Q: What does DFT-r2SCAN give for Na6ZnSn2 in C2/m?
A: The magnetic moment is 0.00 μB per atom.

Q: What does r2SCAN+rVV10 give for Bi₂In₂Sn₅ in C2/m, monoclinic?
A: The plasma frequency along a is 6.15 eV, the plasma frequency along b is 6.57 eV, the plasma frequency along c is 7.19 eV and the highest plasma frequency of any direction is 7.44 eV.

Task: estimate the DFT-HSE06 result for BPSi₂ in R3m, rhombohedral.
Answer: least vertical distance from the electrons' band to the next, near its edge, in HSE06, up to 5 eV 0.35 eV

Q: What does vdW-DF-cx give for Br₃La₄P₂ in P-3m1, trigonal?
A: The formation energy is -1.76 eV per atom.